DFT results

| Formula | System | Functional | Remark | ΔE_rxn per molecule (vs uncoated surface + gas, negative if favourable) [eV] | Grafting energy per unit area from the vapour onto the ungrafted surface (negative = favourable) [eV/nm²] |
|---|---|---|---|---|---|
| uncoated rutile-phase TiO2(110) | ordered monolayer of the thiol C6H6S (R-SH → RS* + H*, R = phenyl, H* on a surface anion), 1-molecule cell, 2.61 molecules/nm² | rev-vdW-DF2 | not checked against measurements; sensitive to the slab's thickness | -1.12 | -2.9 |